Relaxed structures from a DFT study of a free-standing 1.09 nm thick (001) film of HfSi2 (Cmcm); 6 atomic layers

They can include metastable forms, forms that only their symmetry keeps from distorting, and reference structures, such as a clean host or a free molecule. Many lattices were held, and may come from another functional.

A film (6 Hf and 12 Si atoms), relaxed in PBEsol:
18
Lattice="3.6583 0 0 1.8291 7.2929 0 0 0 24.1" pbc="T T F"
Si 1.829 0.535 7.389
Si 3.658 3.686 7.596
Hf 1.829 5.782 7.615
Hf 3.658 1.476 9.261
Si 1.829 3.64 9.271
Si 3.658 6.499 9.348
Si 1.829 0.793 11.125
Si 3.658 3.636 11.152
Hf 1.829 5.766 11.163
Hf 3.658 1.527 12.937
Si 1.829 3.657 12.948
Si 3.658 6.499 12.975
Si 1.829 0.793 14.752
Si 3.658 3.653 14.829
Hf 1.829 5.816 14.839
Hf 3.658 1.511 16.485
Si 1.829 3.607 16.504
Si 3.658 6.758 16.711

A film (6 Hf and 12 Si atoms), relaxed in r2SCAN:
18
Lattice="3.6583 0 0 1.8291 7.2929 0 0 0 24.1" pbc="T T F"
Si 1.829 0.519 7.359
Si 3.658 3.683 7.578
Hf 1.829 5.775 7.592
Hf 3.658 1.484 9.243
Si 1.829 3.643 9.249
Si 3.658 6.528 9.33
Si 1.829 0.775 11.122
Si 3.658 3.637 11.154
Hf 1.829 5.762 11.155
Hf 3.658 1.531 12.945
Si 1.829 3.656 12.946
Si 3.658 6.518 12.978
Si 1.829 0.765 14.77
Si 3.658 3.65 14.851
Hf 1.829 5.809 14.857
Hf 3.658 1.518 16.508
Si 1.829 3.61 16.522
Si 3.658 6.774 16.741
